A Ga atom (neighbours O at 1.87, 1.87 and 1.89 Å; nearest metal In at 2.95 Å; 1.66 Å from the defect) with the most spin in its sphere at an O vacancy holding one H (charge 0; as H on metal; the missing O was bonded to 1 In and 2 Ga; nearest metals Ga at 1.7 Å, In at 1.9 Å, Ga at 2.3 Å, Ga at 3.3 Å and In at 3.4 Å) in amorphous In-Ga oxide (In:Ga = 1:5) was studied in DFT (r2SCAN) (remark: a learned potential made the glass; this form is never the stable one in HSE06), where its net s spin on the atom (in its PAW sphere) equals 0.149 electrons, its net p spin on the atom (in its PAW sphere) equals 0.109 electrons and its net d spin on the atom (in its PAW sphere) equals 0.008 electrons.
Within r2SCAN on r2SCAN+rVV10 geometries, an F atom (bonded to Si, and to Ti of the surface; one of 2 alike) of intact adsorbed SiF4 on hydroxylated (001) surface of anatase TiO2 with 4.7 terminal OH groups per nm² (coverage 0.78 × 10¹⁴ cm⁻²) (remark: the real surface's full reconstruction is left out) is found to have a Bader charge of F (ground state) of -0.83 e, a Bader charge of F (with the core hole, counting its charge) of -0.04 e, an adsorbate's gain of Bader electrons with the core hole (which overstates the charge transfer) of 0.16 and a range of the initial-state F 1s shifts over the like atoms (highest less lowest) of 0.06 eV.
A Zn atom (with a share of the trapped electrons; neighbours O at 1.92 and 1.94 Å; nearest metal Zn at 2.39 Å; 1.74 Å from the defect) at an O vacancy with one H 3.9 Å away (charge -1; as H on metal; the missing O was bonded to 1 In and 3 Zn; the metals nearest to the vacant site are Zn at 1.5 Å, Zn at 1.7 Å, Zn at 1.8 Å, Zn at 2.6 Å and Zn at 2.9 Å) in amorphous ternary oxide containing indium and zinc in a mole ratio of 1 to 3 was studied in LAK on r2SCAN geometries (remark: such values missed their lab check; a learned potential made the glass; metals trap two of the electrons, and in HSE06 such forms are almost never as stable as charge +1), where its quadrupole coupling C_Q of ⁶⁷Zn equals 45.0 MHz and its field-gradient asymmetry η equals 0.26.
Ru replacing In in cubic ordered In0.25Al0.75P in P-43m (chemically ordered alloy) was studied in hybrid DFT (HSE06), where its distance from the Ru atom to its nearest neighbour, P (charge -2) equals 2.36 Å and its displacement of the Ru atom from the lattice site (charge -2) equals 0.00 Å.
Within HSE06-D3(BJ)//r2SCAN+rVV10, the etch step (*C)3Si• + HCl(g) → (*C)3SiCl + H(g) (the dangling bond taking Cl from HCl) on 4H-SiC(0001) slab whose top-layer Si atoms are each capped with a single H (simulation box with 0.98 nm² in-plane area) (remark: this method missed its lab check on barriers; on the hexagonally stacked one of this polytype's two terraces; semilocal DFT tends to lower or remove radicals' barriers) is found to have an activation barrier (from the adsorbed state) of 0.38 eV, a transition-state energy (relative to the separated reactants) of 0.21 eV, a reverse barrier (from the adsorbed products) of 0.63 eV and an overall barrier (largest rise from any state to a later one, desorption included) of 0.38 eV.
a shorted metal-ferroelectric-metal structure of Pca2_1 Hf0.5Zr0.5O2(111) with Ru(0001) as top and bottom electrodes (N = 6 cation planes, ordered solid solution, hcp Ru coherently strained to the film, abrupt single-domain slab, P measured from cubic Fm-3m fluorite, one monolayer of Al in place of the top electrode's first plane, polarized away from the top interface) was studied in TASK on r2SCAN+rVV10 geometries (remark: the same calculation in HSE06 missed its lab check), where its electron barrier (interface that the polarization points away from) equals 1.53 eV, its electron barrier (interface that the polarization points toward) equals 2.41 eV, its hole barrier (interface that the polarization points away from) equals 3.79 eV and its hole barrier (interface that the polarization points toward) equals 2.91 eV.
Within dielectric-dependent range-separated hybrid r2SCAN, F on Se's site in free-standing monolayer WSe2 (2H) under 2% biaxial tension (remark: a charge is only barely stable; such values missed their lab check) is found to have a transition level above valence band (0/-1) of 2.29 eV, a transition level below conduction band (0/-1) of 0.00 eV and a transition level relative to the vacuum level (0/-1) of -3.56 eV.
Within DFT-PBEsol, the band of the antisymmetric Ru-C stretch of C bonded to O and Ru (one mode per cell) at the reacting site before the step O-Ru(C5H5)(CO)2* + H2O → O-Ru(OH)(CO)2* + CpH (earlier: RuCpEt(CO)2 binds at O-H and loses Et as C2H6) on α-cristobalite SiO2(101) with 4.9 single silanols per nm² (1.6 nm² cell) is found to have a mean length of the stretching bonds of 1.854 Å.
Ti on Hf's site next to interstitial N in monoclinic HfO2 in P21/c (charge +2, spin 1/2, about C1 symmetry, nucleus: N with 2 O at 1.35 to 1.36 Å, 3 Hf at 2.43 to 2.93 Å and 1 Ti at 2.59 Å, part of the defect and with the most spin) was studied in r2SCAN on HSE06 geometries, where its quadrupole coupling eQVzz/h of ¹⁴N equals 5.11 MHz and its net spin on the atom (in its Voronoi cell) equals 0.663 electrons.
Within hybrid DFT (HSE06), Ca on Al's site next to Hf on Al's site in wurtzite AlN in P63mc (charge -1, spin 1/2, about C1 symmetry, nucleus: N with 4 Al at 1.87 to 1.90 Å, 3.59 Å from the atom with the most spin) is found to have a net p spin on the atom (in its PAW sphere) of 0.017 electrons.
Within LDA on r2SCAN+rVV10 geometries, the 180° DW on (010) in o-ZrO2 (Pca21) (local Pbca wall (tetragonal reversed, polar layers in register), a/b strain +3%/0%) (remark: not checked against measurements) is found to have a wall energy of -7 mJ/m².
Within r2SCAN+rVV10, an I atom (bonded to Ti; one of 4 alike) of intact adsorbed TiI4 on dimerized Si(100) (2×1) fully covered by OH/H pairs, one per dimer, with the OH groups in line along one side of the row (coverage 0.85 × 10¹⁴ cm⁻²) (remark: the surface is metastable, as it has a lower form) is found to have a bond length I-Ti of 2.62 Å and a height above the adsorbate-free surface's top heavy atom of 2.9 Å.
Within rev-vdW-DF2, SiH3OC(CF3)(CHC(CF3)(O)) adsorbed on Rh(100) (remark: some starts fell apart, so it may be short-lived) is found to have a longest C-F bond length within the adsorbate of 1.37 Å.
gaseous RhCp(NCMe) (name: (acetonitrile)(cyclopentadienyl)rhodium) was studied in ωB97M-V//ωB97X-D3(BJ) (remark: not checked against measurements; the ion may have a lower form), where its adiabatic electron affinity equals 1.17 eV.
Within r2SCAN+rVV10//rev-vdW-DF2, Ru(CH2CHCHCH2)(PhEt) adsorbed on Ru(10-15) precovered with 5.9 CO per nm² (1.69 nm² cell, PhEt: ethylbenzene) (remark: the same calculation in rev-vdW-DF2 missed its lab check on clean surfaces; an adsorbed state may be short-lived) is found to have an adsorption energy (negative if bound) of -4.54 eV and a change in adsorption energy from the clean surface (positive if weaker) of 0.53 eV.
Within LAK on r2SCAN geometries, an O atom (bonded to 2 Ga and 1 Zn at 1.84 to 2.02 Å) in amorphous oxide with a metal composition of In:Ga:Zn = 1:2:1 (pristine structure from quench run 6) (remark: such values missed their lab check; a learned potential made the glass) is found to have a quadrupole coupling C_Q of ¹⁷O of 3.91 MHz.
A Be–Be defect pair (Be_Ga–Be_i) in wurtzite gallium nitride (charge +1, Cs symmetry, local vibrational mode: the 5th highest of 10, mostly of atoms other than the defect's Be and Be, in a phonon gap) was studied in DFT (r2SCAN), where its share of the mode's kinetic energy (on an N 1.77 Å from the defect's Be, the higher in share of 2 such) equals 0.37, its share of the mode's kinetic energy (on an N 1.77 Å from the defect's Be, the lower in share of 2 such) equals 0.36, its share of the mode's kinetic energy (on the defect's Be with the shorter distance to its nearest N) equals 0.09, its share of the mode's kinetic energy (on an N 1.68 Å from the defect's Be) equals 0.03 and its share of the mode's kinetic energy (on an N 1.79 Å from the defect's Be) equals 0.02.
Within r2SCAN+rVV10//rev-vdW-DF2, the decomposition of chemisorbed or physisorbed Hf(NH3)I to surface-bound Hf(NH3) and I on Hf/N-terminated HfN(100) (remark: this method puts whole depositions too far uphill) is found to have a reaction energy (each species adsorbed separately) of 0.50 eV.
Within DFT (r2SCAN), an O atom (bonded to 3 Ga; 2.85 Å from the defect) at an O vacancy (charge +2; the missing O was bonded to 3 Ga; nearest metals Ga at 2.2 Å, Ga at 2.6 Å, Ga at 2.6 Å, Ga at 3.1 Å and Ga at 3.2 Å) in amorphous ternary oxide containing indium and gallium in a mole ratio of 1 to 2 (remark: not checked against measurements; a learned potential made the glass; includes a lasting rearrangement of the glass; without the cell's charged background, about 0.2 eV higher per unit of positive charge; with the core hole its sign may differ) is found to have an initial-state O 1s binding-energy shift (relative to its element's mean in the defect-free film) of 0.27 eV and an initial-state O 1s binding-energy shift (relative to the same atom without the defect) of 0.18 eV.
a Ga vacancy near the interface of Al2O3 on As-terminated In0.5Ga0.5As(001) (5.4 Å into the In0.5Ga0.5As from interface 1, the upper As-terminated (001) face of In0.5Ga0.5As against Al2O3, at a site bonded to 4 As) was studied in HISS (remark: one site in one model; one charge is only metastable; the defect moves or rebonds away from this site; not converged with the cell's size; the same calculation in HSE06 missed its lab check), where its transition level above valence band of In0.5Ga0.5As (+1/0) equals 1.05 eV.
Y/V co-substituted Pca2₁ HfO2 (Y on 9.38% of cation sites, V on 9.38% of cation sites) (zero stress, single Hf26Y3V3O64 SQS, homogeneous polarization switching via Pbcm, O ions crossing the cation planes) was studied in DFT-PBEsol (remark: not checked against measurements), where its switching barrier equals 119.8 meV per formula unit, its energy of the reversed state relative to the start, with the dopants left in place equals 7.6 meV per formula unit and its spontaneous polarization (half the charge switched along c) equals 79.1 μC/cm².
The reaction ZrI2* + 2 F* → Zr vacancy + ZrF2I2(g) at a top Zr atom (originally bonded to 6 F; already out on the surface, 6.4 Å from its lattice site) on m-ZrO2(-111) fluorinated to 18.0 F per nm² (1.33 nm² cell of a rebuilt version of the surface) was studied in RPBE//r2SCAN+rVV10 (remark: not checked against measurements; a state may be metastable; the surface has many rebuilt forms, and lower ones may exist; the surface is metastable, as it has a lower form), where its desorption energy of the etch product equals 0.63 eV.
Within HSE06 + transition-state theory with a kT/h prefactor, a threefold-coordinated Si atom with one dangling bond and three Si neighbours, near the interface between HfO2 and Si(001) (0.6 Å into the Si from interface 1, the upper (001) face of Si against HfO2, total charge 0, reaction: Si-H + H′2 → Si-H′ + HH′) (remark: one path at one site in one model; an end point may not be fully relaxed; more than one step, with one saddle converged; this method missed its lab check) is found to have a log10 of the zero-point-corrected forward rate per second (at 125 °C) of -14.3, a log10 of the zero-point-corrected forward rate per second (at 400 °C) of -3.0, a log10 of the zero-point-corrected reverse rate per second (at 125 °C) of -13.6 and a log10 of the zero-point-corrected reverse rate per second (at 400 °C) of -2.5.
Within r2SCAN + T-matrix and Boltzmann transport, Mn on Zn's site in wurtzite ZnO in P63mc (neutral, 5 unpaired electrons, averaged over directions) (remark: this method missed its lab check; leaves out scattering by the defect's spin or reorientation) is found to have a threshold defect concentration (lowering the lattice thermal conductivity at 300 K by 10%) of 2.3e+20 cm⁻³.